| Crystal | Space group | Case | Functional | Remark | Result |
|---|---|---|---|---|---|
| O₆RuSnSr₂ | C2/m, no. 12 | - | r²SCAN | - | density of states within about 0.4 eV of the Fermi energy 0.293 states/eV per atom; spin polarization ratio near the Fermi energy -99.35 %; maximum site-projected spin moment 1.450 μ_B; mixing energy relative to SrSnO₃ and SrRuO₃ in the Imma structure 52.31 meV/atom |
| AgIn₄Ni | P4/mmm, no. 123 | neutral Ni-on-In antisite defect, supercell of 24 atoms | HSE06 | - | density of states within about 0.4 eV of the Fermi energy 0.370 states/eV per atom |
| La₄Sr | I4/mmm, no. 139 | Eu atom occupying a Sr lattice site, 1 in every 5 substituted | r²SCAN | doubtful: the cells may be in different spin or electronic states, so their differences needn't come from the stated change | density of states within about 0.4 eV of the Fermi energy 1.198 states/eV per atom |
| Rh₃W₂Zn | P4/mmm, no. 123 | neutral Zn-on-Rh antisite defect (next to 4 Rh, 4 W and 4 Zn), supercell of 24 atoms | SOGGA | - | density of states within about 0.4 eV of the Fermi energy 0.503 states/eV per atom |
| BiSe₅Y₆ | C2/m, no. 12 | neutral B interstitial, supercell of 36 atoms | mBEEF | - | density of states within about 0.4 eV of the Fermi energy 0.407 states/eV per atom |
| Mg₂RhZr | F-43m, no. 216 | Cd atom occupying a Mg lattice site (next to 4 Mg and 4 Zr), 1 in every 16 substituted | r²SCAN+SOC | - | density of states within about 0.4 eV of the Fermi energy 0.790 states/eV per atom |
| Fe3Si | Fm-3m | Pt substituting for Si, 1 in 8 | GGA-PBEsol | - | density of states within about 0.4 eV of the Fermi energy 0.978 states/eV per atom; spin polarization ratio near the Fermi energy 4.52 %; total magnetic moment per cell 41.42 μ_B; maximum site-projected spin moment 2.524 μ_B |
| Ag₃Al₈Ir₂Ni₂Pt | Amm2, no. 38 | - | r²SCAN | - | density of states within about 0.4 eV of the Fermi energy 0.292 states/eV per atom; mixing energy relative to IrPt₂NiAl₄ and IrAg₂NiAl₄ in the I4mm structure -11.13 meV/atom |